According to PET-OMat-S (machine-learned potential), Na2ZnMnCl6 (space group R3) has an enthalpy of formation of -1.52 eV per atom.
According to PET-OMat-S (machine-learned potential), trigonal Ga3Al3Sb4As2 (space group P3m1, trigonal) has an enthalpy of formation of -0.20 eV per atom.
According to LDA, trigonal Sc6O (space group P-31m, trigonal) (remark: doubtful: it includes the strain energy of another functional's geometry) has an enthalpy of formation of -0.96 eV per atom.
At the PBEsol level, monoclinic Cd2CaK2Te4 (space group C2/m, monoclinic) shows an enthalpy of formation of -0.91 eV per atom.
At the PBEsol level, rhombohedral AuSr2O2I (space group R-3m, rhombohedral) (remark: doubtful: two programs disagree under PBEsol) shows an enthalpy of formation of -1.99 eV per atom.
According to RPA@r²SCAN, Ag2Al3 (space group I4/mmm) has an enthalpy of formation of 0.05 eV per atom.
At the PET-OMAD-S (machine-learned potential) level, monoclinic CdI3 (space group C2, monoclinic) shows an enthalpy of formation of -0.58 eV per atom.
At the MS-PBEl level, tetragonal Mn2LaGeSi (space group I4mm, tetragonal) shows an enthalpy of formation of -0.51 eV per atom.
At the SevenNet-l3i5 (machine-learned potential) level, tetragonal SnIn2Hf5 (space group I4/mmm, tetragonal) shows an enthalpy of formation of -0.20 eV per atom.
According to r²SCAN, triclinic HgPb3Te4 (space group P-1, triclinic) (P-1 order) has an enthalpy of formation of -0.38 eV per atom.
According to HSE06, rhombohedral Mn2HgMgTe4 (space group R3m, rhombohedral) (remark: not the ground state) has an enthalpy of formation of -0.68 eV per atom.
According to PBEsol, orthorhombic silver aluminum telluride (space group Amm2, orthorhombic) has an enthalpy of formation of -0.20 eV per atom.
At the r²SCAN level, tetragonal In2Cu4TiSc (space group I4mm, tetragonal) shows an enthalpy of formation of -0.13 eV per atom.
According to WC, cubic IrHfLiGe (space group F-43m, cubic) has an enthalpy of formation of -0.75 eV per atom.
At the PBEsol level, tetragonal In7NP6 (space group I-4m2, tetragonal) shows an enthalpy of formation of -0.12 eV per atom.
At the PBEsol+SOC level, orthorhombic Sn2PbSe3 (space group Immm, orthorhombic) (remark: doubtful: it includes the strain energy of another functional's geometry) shows an enthalpy of formation of -0.46 eV per atom.